crystal; symmetry; system; theory; E_vac − E_F [eV]
FeCoSi(010) surface; Pnma, orthorhombic; 3.7 Å film; DFT (PBEsol); 4.81